DFT results

The (110) surface of AlF3 [Cmcm] was studied in r2SCAN, where its surface energy σ equals 0.69 J m-2.